r²SCAN run on CuGaTeS (Cc), (010) surface plane, Ga termination above TeS finished: E_surf = 0.4 J/m2
r²SCAN run on U2Ti (P6/mmm), (10-10) surface, ending in half a plane of Ti over U finished: E_surf = 2.4 J/m2
r²SCAN run on Ba3BiRuIrO9 (Cc), (010) surface plane, half a layer of Ba2Bi2O2 termination above 4 O finished: E_surf = 0.7 J/m2
r²SCAN+rVV10 run on Y6PdTe2 (Pnma), (101) surface plane, Y termination above half a layer of Y, Pd, Y, Te and Y finished: E_surf = 1.1 J/m2
r²SCAN run on MgZnO2 (Pna2_1), (010) surface plane, MgZnO2 termination above MgZnO2, pattern: 1 of 2 that end so finished: E_surf = 1.4 J/m2
r²SCAN run on ScCu2Si2 (I4/mmm), (001) surface plane, half a layer of Sc termination above Si finished: E_surf = 1.9 J/m2
r²SCAN run on MgCdS2 (P-4m2), (001) surface plane, half a layer of Cd termination above S finished: E_surf = 0.7 J/m2
r²SCAN+rVV10 run on antifluorite K2Te, (110) surface plane, half a layer of K2Te termination above K2Te finished: E_surf = 0.3 J/m2